Calculated properties

- CsRbCu6Se4 (No. 8): SevenNet-l3i5 (machine-learned potential) heat of formation -0.43 eV per atom
- SrPtAl2 (No. 11): r2SCAN+rVV10 (remark: doubtful: it includes the strain energy of another functional's geometry) heat of formation -0.87 eV per atom
- Ta3C2 (No. 63): HSE06 heat of formation -0.57 eV per atom
- Al2SnSi3O11 (P1): MACE-MPA-0+D3(BJ) (machine-learned potential) heat of formation -2.76 eV per atom
- Y5CuIn4 (No. 123): BLYP (remark: doubtful: it includes the strain energy of another functional's geometry) heat of formation -0.40 eV per atom
- SrSn2Se3 (No. 71): HSE06 heat of formation -1.00 eV per atom
- Sr3Nb2TiO9 (No. 164): GAM heat of formation -2.51 eV per atom
- BaIrAlO6 (No. 162): LAK (remark: doubtful: it includes the strain energy of another functional's geometry) heat of formation -1.79 eV per atom
- Sr2MgPb3 (No. 8): HSE06 heat of formation -0.45 eV per atom
- CoN (Fm-3m): MACE-MPA-0 (machine-learned potential) heat of formation 0.45 eV per atom
- V3PtB4 (No. 47): GGA-PBEsol heat of formation -0.72 eV per atom
- Cu3AuZn (No. 15): HSE06 heat of formation -0.11 eV per atom